Simulation summary

When Ta3Nb2C5 in R-3m (+1% uniaxial strain along [11-20]) is calculated with PBEsol, the N(E) within ~0.2 eV of EF is 0.333 states/eV per atom, the strain energy per atom is 1.796 meV atom⁻¹ and the uniaxial stress (+ tensile, − compressive) is 5.131 GPa.